DFT results

compound	system	functional	remark	segregation energy from substitutional solution in bulk ruthenium (negative when the solute is bound) [eV]
Ag at the Σ13 (31-40)[0001] symmetric tilt grain boundary in hcp Ru	substituting on the most compressed Ru site, one solute atom per 0.83 nm²	r2SCAN	this method missed its lab check	-0.12